Computed values

* bare W(110) surface, tetrakis(tert-butoxo)hafnium adsorbed on a full inhibitor layer of acetylacetone (enol) (bound by Hacac → C5H7O2* + ½ H2; 2.7 per nm²), less one molecule per cell,, surface cell area 1.48 nm²: r2SCAN+rVV10 shortest adsorbate–surface H–W distance (H of the adsorbate, W of the surface) 2.89 angstrom, vertical distance of the precursor's Hf above the undisturbed layer's highest heavy atom 3.4 angstrom, Bader charge of the adsorbate -0.05 e
* gas-phase reaction Hf(OMe)4 → HfH(OMe)3 + HCHO: CCSD(T)//PBE0-D3(BJ) (remark: not checked against measurements; the saddle lies below the separated products) enthalpy of activation, ΔH‡, at T = 298 K for one step 234.9 kJ/mol